Formula; Space group; Functional; Result
tetragonal Ga2 Mg1 Pd3; P4/mmm; r2SCAN; "electrons per atom (filled shells, Pd 4d) 9.4; band centre from the Fermi level (filled shells, Pd 4d) -3.60 eV; electrons per atom (filled shells, Ga 4s) 1.1; band centre from the Fermi level (filled shells, Ga 4s) -7.58 eV; electrons per atom (filled shells, Ga 4p) 2.2; band centre from the Fermi level (filled shells, Ga 4p) -4.18 eV"
hexagonal Ga4 V5; P63/mcm; r2SCAN; "log moment slope with log volume 4.63; hydrostatic bulk modulus 101 GPa"
orthorhombic Cu1 S3 V1; Pnma; r2SCAN; "elastic constant (C44) 14.2 GPa; elastic constant (C55) 37.2 GPa; elastic constant (C66) 22.9 GPa"
AmCl3; P63/m; r2SCAN shifted to the HSE06 gap; "refractive index at 589 nm (across c) 1.99; refractive index at 589 nm (along c) 2.19"